Calculated properties

Zn3Zr2Sc (P4/mmm), neutral zirconium vacancy defect, simulation box of 24 atoms
functional: vdW-DF-cx
electronic density of states near the Fermi level (within about 0.4 eV): 0.847 states/eV per atom

AuPdSc2 (P4/mmm), (110)-oriented surface, d_slab = 4.7 Å
functional: HSE06 hybrid DFT
electronic density of states near the Fermi level (within about 0.2 eV): 0.656 states/eV per atom

Pb4TeSO10 (Cm)
functional: AK13
directional harmonic mean hole mass ⟨1/m_h*⟩⁻¹: 2.062 m0

HgS (Pmmn), (100)-oriented surface, d_slab = 4.2 Å
functional: DFT (PBEsol)
computed electronic band gap: 1.50 eV
experimental value: bulk HgS (phase not stated): band gap = 2.0 eV (pigment vermilion)

La8Ge5Sb (I-4), neutral lanthanum self-interstitial, simulation box of 28 atoms
functional: r2SCAN meta-GGA
electronic density of states near the Fermi level (within about 0.4 eV): 0.644 states/eV per atom

In3AsS3 (P1)
functional: RS-DDH
computed largest gap near E_F: 1.280 eV
computed gap between the highest occupied and lowest unoccupied levels: 1.280 eV

SnCuBa (P4/nmm), (100)-oriented surface, d_slab = 9.4 Å
functional: r2SCAN meta-GGA
average nearest-neighbor distance: 2.857 Å
film thickness (nucleus to nucleus): 7.504 Å
shortest interatomic distance: 2.577 Å

CoMgLi2N2 (R3m)
functional: DFT (PBEsol)
remark: not the ground state; doubtful: it relaxed to a cell whose proportions differ from the given one's by over 8%
electronic density of states near the Fermi level (within about 0.4 eV): 0.435 states/eV per atom
near-E_F spin polarization: -22.56 %
G_H: 80.08 GPa
E_Hill: 194.4 GPa
maximum spin magnetic moment on a single atom: 1.715 μ_B
Poisson's ratio (Hill): 0.214